Calculated properties

r2SCAN meta-GGA predicts that ErPtGe (Pnma, no. 62) (remark: metallic, and in good metals electrons carry most of the heat) has an electronic thermal conductivity by Wiedemann Franz at 300 K of 22 W/(m K), a bulk over shear modulus of 2.28, a longitudinal sound speed of 4.14 km/s, a transverse sound speed of 2.18 km/s, a mean sound speed of 2.44 km/s, a Debye temperature of 273 K and a minimum lattice thermal conductivity of 0.67 W/(m K). r2SCAN+rVV10 predicts that Rb3LiU2Se6 (C2/m) has a states at the Fermi level per eV per atom of its element (U 6d) of 0.057, a states at the Fermi level per eV per atom of its element (U 5f) of 0.95 and a states at the Fermi level per eV per atom of its element (Se 4p) of 0.045. r2SCAN meta-GGA gives Sc₅Rh₂In₄ (Pbam, no. 55) a field gradient Vzz (Rh) of 11.3 ×10²¹ V/m² and a field gradient's asymmetry (Rh) of 0.62. r2SCAN meta-GGA predicts that chalcopyrite AgAlS2 (I-42d) has a bulk modulus of 70 GPa.